Computed values

rhombohedral In2 P1 Sb1 in R3m, No. 160, Sn atom occupying an In lattice site (next to 1 P and 3 Sb), with 7.14% tin / DFT-PBEsol / a-axis lattice constant: 4.407 Å / unit cell dimension c: 21.50 Å / ⟨d⟩ from the doped site to its 4 NNs: 2.726 Å / lattice volume change on a per-atom basis: 0.906 %
trigonal As2 Pt1 in P-3m1, No. 164, (11-20) surface, d_slab = 7.2 Å / DFT-PBE / surface energy: 0.75 J m⁻²
t-HfO2, (1 0 0) surface, d_slab = 12.6 Å / DFT-PBEsol / calculated band-gap energy: 3.53 eV [observed: bulk HfO2 (phase not stated): band gap = 5.9 eV]
LaYAl2O6 in Imm2, neutral Y vacancy, 40-atom cell, from the pure elements / MACE-MPA-0+D3(BJ) (machine-learned potential) / formation enthalpy: 11.88 eV
HfSnO4 in Cmmm, neutral Sn-on-Hf antisite, 24-atom cell, from the pure elements / DFT-PBE (remark: doubtful) / formation enthalpy: 5.60 eV
alpha-SrSi2, (0 0 1) surface, d_slab = 6.5 Å / DFT-PBE / workfunction: 3.40 eV
Si2N2O, (110) film, about 9 Å thick, with P for the outermost N / DFT-PBEsol / ionization potential: 5.82 eV
monoclinic Al1 B2 Ga1 N4 in Cm, No. 8, (0 1 0) surface, d_slab = 7.1 Å / DFT-PBEsol / surface energy: 1.39 J m⁻²
cubic Ga1 La3 in Pm-3m, No. 221, (1 1 1) surface, d_slab = 8.6 Å / DFT-PBE / average nearest-neighbor distance: 3.306 Å / film thickness (nucleus to nucleus): 5.722 Å / minimum atomic pair distance r_min: 3.289 Å
orthorhombic C1 Hf4 N3 in Cmmm, No. 65, B atom occupying a N lattice site (site 1 of 2), with 8.33% boron / DFT (LDA) / density of states within about 0.4 eV of the Fermi energy: 0.236 states/eV per atom
rutile TiO2 in P42/mnm, neutral Ti vacancy, 24-atom cell / PBE0 (remark: doubtful) / calculated largest energy gap near the Fermi level: 2.152 eV [observed: undoped TiO2 (rutile, P42/mnm): band gap = 3.0 eV (bulk)]
rhombohedral Al2 Ga1 In1 O6 in R3, No. 146, neutral In vacancy defect, 40 atoms per supercell / DFT-PBE / calculated largest energy gap near the Fermi level: 2.821 eV / calculated occupied-unoccupied gap: 0.000 eV
hexagonal C1 Si5 in P-6m2, No. 187, neutral Si antisite on the C site, carbon-rich, 36 atoms/cell / PET-OMat-S (machine-learned potential) / formation enthalpy: -1.94 eV
monoclinic Cd2 Pb1 Se6 Zn3 in Cm, No. 8, neutral Cd vacancy defect (site 1 of 2), 36 atoms per supercell / hybrid DFT (HSE06) / calculated largest energy gap near the Fermi level: 1.298 eV / calculated occupied-unoccupied gap: 0.400 eV / net μ_spin per cell: 2 Bohr magnetons / largest atomic spin magnetic moment: 0.192 Bohr magnetons
rhombohedral Al1 Ga1 O3 in R-3, No. 148, (0001) surface, d_slab = 8.8 Å / DFT-PBEsol / average nearest-neighbor distance: 1.855 Å / film thickness (nucleus to nucleus): 6.870 Å / minimum atomic pair distance r_min: 1.775 Å
tetragonal Cu1 O2 Sn1 in P4mm, No. 99, two-dimensional crystal, thickness of 3 layers / PBE+D3(BJ) / cleavage energy: 0.44 J m⁻²